Computed values

According to r2SCAN ΔSCF, an In atom (with a share of the trapped electrons; neighbours O at 2.15, 2.31, 2.32, 2.51, 2.55 and 2.65 Å; nearest metal In at 2.95 Å; 2.65 Å from the defect) at interstitial H (charge -1; as a hydroxyl; nearest metals Ga at 2.4 Å, Ga at 2.5 Å, Zn at 2.5 Å, In at 2.7 Å and In at 2.7 Å) in In-Ga-Zn oxide (amorphous, 3:2:1 metal atomic ratio) (remark: not checked against measurements; a learned potential made the glass; it may ionize in a larger cell; metals trap two of the electrons, and in HSE06 such forms are almost never as stable as charge +1; without the cell's charged background, about 0.2 eV higher per unit of positive charge) has a core-level In 3d binding-energy shift (relative to its element's mean in the defect-free film) of -0.46 eV. At the r2SCAN meta-GGA level, an O atom (bonded to 1 In, 1 Ga and 1 Zn; 2.78 Å from the defect) at an O vacancy with one H 2.3 Å away (charge -1; as H on metal; the missing O was bonded to 1 In, 2 Ga and 1 Zn; the metals nearest to the vacant site are Ga at 1.6 Å, In at 1.7 Å, Ga at 2.5 Å, Zn at 2.6 Å and In at 3.7 Å) in In-Ga-Zn oxide (amorphous, 1:2:1 metal atomic ratio) (remark: not checked against measurements; a learned potential made the glass; metals trap two of the electrons, and in HSE06 such forms are almost never as stable as charge +1; without the cell's charged background, about 0.2 eV higher per unit of positive charge; with the core hole its sign may differ) shows an initial-state O 1s binding-energy shift (relative to its element's mean in the defect-free film) of -0.84 eV and an initial-state O 1s binding-energy shift (relative to the same atom without the defect) of -0.02 eV. At the LAK on r2SCAN geometries level, an In atom (bonded to 6 O at 2.04 to 2.53 Å) in amorphous In-Ga-Zn oxide (In:Ga:Zn = 10:1:1) (defect-free, quenched sample 5) (remark: such values missed their lab check, which had only other elements; a learned potential made the glass) shows a quadrupole coupling C_Q of ¹¹⁵In of -314 MHz. At the DD-PBE0 on HSE06 geometries level, a Ge–La defect pair (GeZr–LaZr) in monoclinic zirconium oxide (charge 0, spin 1/2, about C1 symmetry, nucleus: Zr with 7 O at 2.06 to 2.21 Å, 2.18 Å from the atom with the most spin) (remark: a lower, rearranged state exists; the isotropic part lacks core polarization) shows an axial ⁹¹Zr hyperfine coupling b (A∥ = a + 2b) of 0.32 MHz. At the HSE06 ΔSCF on r2SCAN+rVV10 geometries level, a C atom (bonded to O and 2 C, and to N of the surface) of intact adsorbed hexafluoroacetylacetone (enol) on aminated m-HfO2(001) with 3.8 bridging NH2/nm² and 3.8 bridging OH/nm² (coverage 0.95 per nm²) (remark: not checked against measurements; the surface is metastable, as it has a lower form; at best metastable, as a reacted form is lower; a bond of the surface opens) shows a core-level C 1s binding-energy shift (relative to C bonded to O and 2 C in gaseous Hhfac, 1.23, 1.43 and 1.54 Å from its heavy neighbours) of -2.18 eV. According to harmonic transition-state theory on optB88-vdW//rev-vdW-DF2, SiH2Cl2* → SiH2Cl* + Cl* over Si-terminated CoSi2(111) in the presence of 1.8 PF3 per nm² (1.12 nm² cell) (remark: the same calculation in rev-vdW-DF2 missed its lab check on clean surfaces' barriers) has a log10 of the forward rate constant in s⁻¹ (200 °C) of 3.4, a log10 of the forward rate constant in s⁻¹ (300 °C) of 4.9, a log10 of the forward rate constant in s⁻¹ (400 °C) of 5.9, a log10 of the backward rate constant in s⁻¹ (300 °C, per site at unit coverages) of 1.4 and a log10 of the reaction probability per collision from the gas (300 °C, if the layer doesn't block it) of -6.4. According to B2GP-PLYP-D3(BJ)//ωB97X-D3(BJ), the gas-phase ion-pair formation e⁻ + Mg(EtCp)(OH) → Mg(EtCp)⁺ + OH⁻ + e⁻ (remark: not checked against measurements) has a thermochemical threshold energy at 0 K of 9.35 eV. At the DFT (PBEsol) level, H diffusion along the coincidence interface of Mo(110) with Si-terminated 3C-SiC(111) (matched at 6:5 surface cells, rotated by 19.5°, SiC strained by 2.3% and 0.2%) (remark: the same calculation in r2SCAN missed its lab check; an idealized interface) shows an activation energy including any defect formation (along [-111]) of 0.51 eV, an activation energy including any defect formation (along [1-12]) of 0.51 eV, an activation energy in the easiest direction minus the bulk's of 0.35 eV and an activation energy in the easiest direction minus the bulk's, plus the segregation energy of -0.44 eV. At the r2SCAN+rVV10//rev-vdW-DF2 level, the reaction Hf(N(CH3)2)4(NH3)* → Hf(N(CH3)2)3(NH3)* + N(CH3)2* on Hf/N-terminated HfN(100) (remark: the same calculation in rev-vdW-DF2 missed its lab check) shows an activation barrier from the adsorbed reactant of 0.74 eV. At the r2SCAN meta-GGA level, an O atom (bonded to 3 In; 2.29 Å from the defect) at an O vacancy with one H 2.9 Å away (charge -1; as H on metal; the missing O was bonded to 3 In and 1 Zn; the metals nearest to the vacant site are In at 1.9 Å, In at 2.1 Å, Zn at 2.2 Å, In at 2.2 Å and In at 3.6 Å) in In-Ga-Zn oxide (amorphous, 4:1:1 metal atomic ratio) (remark: not checked against measurements; a learned potential made the glass; it may ionize in a larger cell; metals trap two of the electrons, and in HSE06 such forms are almost never as stable as charge +1; without the cell's charged background, about 0.2 eV higher per unit of positive charge; with the core hole its sign may differ) shows an initial-state O 1s binding-energy shift (relative to its element's mean in the defect-free film) of -0.76 eV and an initial-state O 1s binding-energy shift (relative to the same atom without the defect) of 0.03 eV. At the transition-state theory on HSE06-D3(BJ)//r2SCAN+rVV10 level, the reaction O-H* + CoCl2(tmeda) → O-CoCl(tmeda)* + HCl (first ligand exchange; tmeda = tetramethylethylenediamine) on silanol-terminated SiO2(101) in the α-cristobalite structure, α_OH = 4.9 OH/nm² (single silanols only) (1.63 nm² cell) (remark: r2SCAN+rVV10 missed its lab check on barriers; the products lie above the transition state; the saddle may be that of another motion) shows a log10 of the rate constant of crossing the barrier in s⁻¹ (from the adsorbed state, 100 °C) of -1.5, a log10 of the rate constant of crossing the barrier in s⁻¹ (from the adsorbed state, 200 °C) of 1.4, a log10 of the rate constant of crossing the barrier in s⁻¹ (from the adsorbed state, 300 °C) of 3.3 and a log10 of the rate constant of crossing the barrier in s⁻¹ (from the adsorbed state, 400 °C) of 4.7. According to (RPA+rSE)@PBEsol//r2SCAN+rVV10, the reaction O(surface) + H2S(g) → S(surface) + H2O(g) on initially bare α-Al2O3(1-102), after replacing 12.3 O per nm² by S (1.22 nm² cell) (remark: not checked against measurements; a rebuilt layer, which a real surface needn't reach) has a mean reaction energy (from zero up to this coverage) of 0.96 eV.